Calculated properties

r2SCAN predicts that the recoil ejection of F from the surface of monoclinic ZrO2(-111) after fluorination to a coverage of 18.0 F/nm² (momentum imparted along the outward normal to the topmost atom, F, held to the surface by 1 F-Zr bond, 1.33 nm² surface cell at 0 K) has a d(F–Zr) for the bond to the surface before the kick of 1.90 angstrom, a q_Bader of the kicked F (before the kick) of -0.64 e and an average QTAIM charge of the Zr atoms directly bonded to it before the impulse of 2.77 e. PBEsol predicts that the band of the Hf-Cl stretch of Cl bonded to Hf (the lower in wavenumber of 2 such; one mode per cell) at the reacting site after the step HfCl4 → HfCl3* + Cl* on pristine InAs(110) (cell covering 1.6 square nanometres) (remark: the product may have lower forms) has an average bond length for the stretching mode of 2.325 angstrom.